WC gives AlAgS$_{2}$ (space group No. 156) a formation energy of -0.74 eV/atom. DFT-PBEsol predicts that Tl3ClBr2 (space group P-6m2) has a formation energy of -0.89 eV/atom. DFT-PBEsol gives ordered Hg$_{0.5}$Zn$_{0.5}$S$_{0.75}$Se$_{0.25}$ (space group No. 156) a formation energy of -0.43 eV/atom. RPBE predicts that NbSnSr$_{2}$O$_{6}$ (space group No. 123) (remark: doubtful: it includes the strain energy of another functional's geometry) has a formation energy of -2.28 eV/atom. DFT-PBEsol predicts that ordered CsSn$_{0.5}$Ge$_{0.5}$Cl$_{3}$ (space group No. 123) has a formation energy of -1.43 eV/atom. DFT-PBEsol gives Al$_{2}$InAs$_{3}$ (space group No. 156) a formation energy of -0.33 eV/atom. rev-vdW-DF2 predicts that ordered W$_{0.25}$Mo$_{0.75}$Se$_{0.5}$Te$_{1.5}$ (space group No. 156) has a formation energy of -0.29 eV/atom. DFT-PBEsol gives TlSbGe2N4 (space group I-4) (remark: doubtful) a formation energy of 0.34 eV/atom. DFT-PBE gives ZrSr$_{2}$GeS$_{6}$ (space group No. 164) a formation energy of -1.29 eV/atom. DFT-PBEsol predicts that GeSi$_{6}$C$_{7}$ (space group No. 160) (remark: doubtful: it includes the strain energy of another functional's geometry) has a formation energy of -0.17 eV/atom. DFT-PBE gives cubic FeBaO$_{3}$ (space group No. 221) (spins ferromagnetic) a formation energy of -1.87 eV/atom. vdW-DF-cx gives SnZnCdO$_{4}$ (space group No. 51) a formation energy of -1.55 eV/atom. DFT (LDA) gives Al$_{3}$FeLa$_{2}$ (space group No. 166) (remark: doubtful: it includes the strain energy of another functional's geometry) a formation energy of -0.28 eV/atom. DFT-PBEsol gives PbSi$_{4}$C$_{5}$ (space group No. 160) (remark: doubtful: it includes the strain energy of another functional's geometry) a formation energy of 0.26 eV/atom. DFT-PBE predicts that ordered ScCl$_{1.5}$Br$_{1.5}$ (space group No. 6) (remark: doubtful: it includes the strain energy of another functional's geometry) has a formation energy of -1.92 eV/atom. PBE+U gives V$_{2}$Fe$_{4}$O$_{9}$ (space group No. 14) a formation energy of -1.81 eV/atom.